We ran r2SCAN on TiNbC (R3m) and found that its formation enthalpy is -0.62 eV atom⁻¹.
We ran r2SCAN on orthorhombic RhIrPt (Pnma, no. 62) and found that its volumetric mass density is 18.86 g/cm³, its decomposition energy (negative if stable) is 47 meV per atom, its cohesive energy per atom is 6.04 eV atom⁻¹ and its density of states at the Fermi level is 1.39 per eV per atom.
When cubic CrSeI (F-43m, no. 216) is calculated with r2SCAN+rVV10, the net spin moment is 1.00 μB per atom.
We ran AMSET in r2SCAN with spin-orbit coupling on rhombohedral LuHI2 (R3m, no. 160) (temperature: 300, carriers: holes, doping: 19) and found that its AMSET hole drift mobility at T = 300 K is 15 cm²/Vs and its p-type Seebeck coefficient S (10¹⁹ cm⁻³, 300 K, AMSET) is 341 μV K⁻¹.
We ran HSE06 on rhombohedral BaHgO2 (R-3m, no. 166) and found that its calculated energy band gap is 4.03 eV.
When monoclinic K2NbO3(OH) (Cm, no. 8) is calculated with r2SCAN, the volumetric mass density is 3.55 g/cm³, the decomposition energy (negative if stable) is 9 meV per atom and the cohesive energy per atom is 5.00 eV atom⁻¹.
We ran time-dependent LDA on cubic Li3P (Fm-3m, no. 225) and found that its TDDFT principal electron energy-loss peak position is 14.8 eV.
We ran r2SCAN on rhombohedral ordered Sc0.5Al0.5N (R-3m, no. 166) and found that its volume is 11.4 Å^3/atom.